First-principles data

| Crystal | Space group | Functional | Remark | Formation enthalpy [eV/atom] |
|---|---|---|---|---|
| TiIrGe | P-6m2 | OFR2 | - | -0.72 |
| Au2CdGeSe2Te2 | Fmm2 | HSE06 hybrid DFT | doubtful: it includes the strain energy of another functional's geometry | -0.21 |
| MnSTe | P-6m2 | r2SCAN+rVV10 | not the ground state | -0.42 |
| C7H6N4Se | P-1 | rVV10 | - | 0.09 |
| In5GaSb6 | P3m1 | r2SCAN+D4 | doubtful: it includes the strain energy of another functional's geometry | -0.19 |
| ZrPt2In | P4_2/mmc | MS1 | doubtful: it includes the strain energy of another functional's geometry | -0.76 |
| HfZr3Mo2Si4 | Immm | r2SCAN meta-GGA | - | -0.84 |
| Ba7Y3C2 | Cmmm | r2SCAN meta-GGA | doubtful: it includes the strain energy of another functional's geometry | 0.55 |
| Cs3KO8 | C2 | r2SCAN meta-GGA | - | -0.81 |
| W2IrRh3Al2 | Cmcm | OFR2 | doubtful: it includes the strain energy of another functional's geometry | -0.61 |
| C8H7BrO2Ru | P-1 | optB88-vdW | doubtful: it includes the strain energy of another functional's geometry | -0.24 |
| K3Na2Br5 | I4/mmm | r2SCAN meta-GGA | - | -1.97 |
| W3Hf2Ta3C8 | P2/m | DFT (PBEsol) | - | -0.50 |
| Mg2ZrCu | I4/mmm | HSE06 hybrid DFT | doubtful: it includes the strain energy of another functional's geometry | -0.08 |
| Nb3B4 | Immm | DFT (PBEsol) | - | -0.85 |
| TiRh2Al5 | Cm | HSE06 hybrid DFT | - | -0.65 |
| cesium lead iodide dibromide | Cmc2_1 | AM05 | - | -1.43 |
| SrCaAu2Ga2 | P-3m1 | PET-OMAD-S (machine-learned potential) | - | -0.68 |
| GaAl3P3Bi | R3m | DFT-LDA | - | -0.32 |
| CrCo3S4 | P-43m | BLYP | doubtful: it includes the strain energy of another functional's geometry | -0.43 |
| LiTi3O6 | Cm | r2SCAN meta-GGA | - | -3.20 |
| CaLaFe4Si4 | P4/mmm | vdW-DF2 | doubtful: it includes the strain energy of another functional's geometry | -0.28 |
| Ca2CdH6 | I4/mmm | r2SCAN meta-GGA | - | -0.31 |
| Ta5Au3 | P4/mmm | MACE-MPA-0 (machine-learned potential) | - | -0.05 |
| TaNb2Ni2Al7 | Cm | SCAN | doubtful: it includes the strain energy of another functional's geometry | -0.31 |
| TiRhCoCu | F-43m | r2SCAN meta-GGA | - | -0.31 |
| Li3AgCl4 | R3m | WC | doubtful: it includes the strain energy of another functional's geometry | -1.48 |
| CaYAu2Ga4 | Amm2 | DFT (PBEsol) | - | -0.68 |
| TaRu4Al3 | Cmmm | SG4 | doubtful: it includes the strain energy of another functional's geometry | -0.68 |
| Cs4RbKAs2 | P-6m2 | DFT-LDA | - | -0.49 |
| Ag3Sn2 | C2/m | MACE-MPA-0 (machine-learned potential) | doubtful | 0.07 |
| Ca5Ga4Pb | P4/mmm | r2SCAN meta-GGA | - | -0.51 |